Calculations on a lone Ag ad-atom on Pd(111) with PBEsol yield a d<sub>min</sub>(adatom–Pd) at the saddle point of the lowest-energy hopping path of 2.60 angstrom, an adatom z coordinate at the saddle point of the easiest hop, with the clean surface's topmost atom at z = 0 of 2.11 angstrom, a Bader charge at the transition state for the most favourable hop of 0.18 e and an unsigned Hirshfeld spin moment of the adatom in the transition state for the easiest hop of 0.00 μ_B.